Simulation summary

* Tl3BSe3 (P2_1/m): r2SCAN+rVV10 and r2SCAN electron Frohlich coupling 1.32, electron polaron binding 18 meV, electron polaron mass 0.34 m_e, hole Frohlich coupling 1.77, hole polaron binding 24 meV, hole polaron mass 0.67 m_e
* Zn3BeS4 (R3m): DFT (r2SCAN) electron Frohlich coupling 0.564, electron polaron binding 27 meV, electron polaron mass 0.25 m_e, hole Frohlich coupling 1.02, hole polaron binding 50 meV, hole polaron mass 0.87 m_e
* V2Fe3Ge2 (R3m): DFT (r2SCAN) electron Frohlich coupling 0.217, electron polaron binding 10 meV, electron polaron mass 0.58 m_e, hole Frohlich coupling 0.388, hole polaron binding 18 meV, hole polaron mass 2.0 m_e
* NdVO4 (I41/amd): DFT (r2SCAN) electron Frohlich coupling 2.68, electron polaron binding 168 meV, electron polaron mass 1.9 m_e, hole Frohlich coupling 6.13, mean longitudinal polar phonon 61 meV